DFT results

We ran r2SCAN+rVV10 on PuGeI6 in C2/m and found that its magnetic moment is 0.0 μB per atom. We ran r²SCAN on Fe4NiGa2 in R-3m and found that its magnetic moment is 0.0 μB per atom. We ran r2SCAN+rVV10 on C14H6CaCuN2O8 in P21/c and found that its magnetic moment is 0.0 μB per atom. When CeIr3Si2 in Imma is calculated with r²SCAN, the magnetic moment is 0.1 μB per atom. When Ti6Rh5Au in Immm is calculated with r²SCAN, the magnetic moment is 0.0 μB per atom. We ran r2SCAN+U on K3Cu2HgF9 in C2 and found that its magnetic moment is 0.0 μB per atom. We ran r2SCAN+rVV10 on NaIn2UBr8 in P2/m and found that its magnetic moment is 0.0 μB per atom. When Cs3Ce2AcSe6 in C2/m is calculated with r2SCAN+rVV10, the magnetic moment is 0.0 μB per atom. When Sc6RuAl3 in P21/m is calculated with r²SCAN, the magnetic moment is 0.0 μB per atom. When VCrInC in P-3m1 is calculated with r²SCAN, the magnetic moment is 0.0 μB per atom. We ran r²SCAN on FeRh2Pd in R-3m and found that its magnetic moment is 1.1 μB per atom. We ran r²SCAN on La5Tl3 in I4/mcm and found that its magnetic moment is 0.1 μB per atom. When Sr2EuTl3 in P4/mmm is calculated with r²SCAN, the magnetic moment is 0.0 μB per atom. When C26H22CuN4O10 in P-1 is calculated with r2SCAN+rVV10, the magnetic moment is 0.0 μB per atom. When Ca3U2PuN6 in C2/m is calculated with r²SCAN, the magnetic moment is 0.7 μB per atom. When Cs2NaPu3O12 in R-3m is calculated with r2SCAN+U, the magnetic moment is 0.1 μB per atom.